| Compound | Symmetry | Case | Theory | Remark | Result |
|---|---|---|---|---|---|
| Cu₂HfSSe₂ | No. 12 | -2.4% uniaxial strain parallel to [010] | HSE06 | - | theoretical smallest direct gap 1.480 eV; energy relative to the unstrained cell 4.342 meV/atom; uniaxial stress, positive in tension -2.667 GPa |
| RbInAs | No. 12 | - | HSE06 | doubtful | mean electron mass 0.21 electron masses |
| Zr₆IrCo | No. 139 | - | r2SCAN | - | energy of formation -0.35 eV per atom |
| La₂BiTe | No. 67 | +0.75% (001) biaxial strain | PET-OMat-S (machine-learned potential) | - | volume 35.8 Å³ per atom |
| MnGaGe | No. 129 | +1% (001) biaxial strain | r2SCAN | - | theoretical band gap 0.00 eV |
| HgCd₃Se₂Te₂ | No. 160 | - | r2SCAN | - | energy of formation -0.53 eV per atom |
| C₂₄H₁₂Cl₄N₄O₂S₈ | No. 2 | 6 GPa | r²SCAN+D3(BJ) | - | density of states within about 0.4 eV of the Fermi level 0.065 states/eV per atom |
| TaWN₂ | No. 187 | - | LDA (VWN) | - | density of states within about 0.2 eV of the Fermi level 0.411 states/eV per atom; mean Fermi velocity 5.543 10⁵ m/s |
| Ba₂MnZnO₂SeS | No. 156 | spins antiparallel between neighbouring (0001) planes | HSE06 | - | net moment 0.00 μB per atom |
| ZrSn3O8 | Cm | - | PBEsol | - | energy of formation -2.09 eV per atom |
| Cd₃N | No. 187 | - | PBEsol | - | bulk modulus 72 GPa |
| Rb₂SiSb₂ | No. 72 | - | r2SCAN | - | theoretical smallest direct gap 1.035 eV |